compound	system	method	result
gaseous SiF3(dmae)	name: (2-dimethylaminoethoxy)trifluorosilane	ωB97X-D3(BJ)	maximum F–Si–N valence angle 177 degrees; smallest F–Si–O bond angle 96 degrees; maximum F–Si–O valence angle 124 degrees; N–Si–O angle 82 degrees
gaseous SiF4(NHMe2)	name: (dimethylamine)tetrafluorosilicon	ωB97X-D3(BJ)	maximum F–Si–N valence angle 180 degrees